Calculated properties

Q: What does DD-r²SCAN + one-dimensional multiphonon theory with HSE06 coupling give for a vacancy of O next to interstitial H in monoclinic HfO2 in P21/c (on the O site with 4 Hf neighbours at a mean 2.20 Å, net spin 0 μB at charge -1 and 1 μB at charge -2) (remark: such values missed their lab check badly, and real capture can be far faster)?
A: The direct multiphonon capture cross-section at 300 K (electron capture at charge -1) is 6.1e-16 cm².

Task: estimate the HISS + one-dimensional multiphonon theory with HSE06 coupling result for N on C's site next to a vacancy of Si in 4H-SiC in P63mc (on the hexagonal site of C and the quasi-cubic site of Si, net spin 1 μB at charge -2 and 0 μB at charge -3) (remark: such values missed their lab check badly, and real capture can be far faster).
Answer: direct multiphonon capture cross-section at 300 K (electron capture at charge -2) 6.7e-20 cm²

Task: estimate the DD-r²SCAN + one-dimensional multiphonon theory with HSE06 coupling result for P on N's site next to interstitial F in wurtzite GaN in P63mc (net spin 1 μB at charge 0 and 0 μB at charge -1) (remark: one charge is never the lowest (negative U); from an extrapolated curve; such values missed their lab check badly, and real capture can be far faster).
Answer: direct multiphonon capture cross-section at 300 K (hole capture at charge -1) 3.9e-15 cm²

Task: estimate the DD-r²SCAN + one-dimensional multiphonon theory with HSE06 coupling result for an As_O center in bixbyite indium oxide (spin state with total moment 0 μB for defect charge +5 and 1 μB for defect charge +4, metastable form of the defect at charge +5) (remark: it has rearranged away from the named sites; one charge is never the lowest (negative U); an unsure charge correction; one vibration describes it poorly; from an extrapolated curve; other routes probably dominate; such values missed their lab check badly, and real capture can be far faster).
Answer: direct multiphonon capture cross-section at 300 K (electron capture at charge +5) 4.8e-19 cm²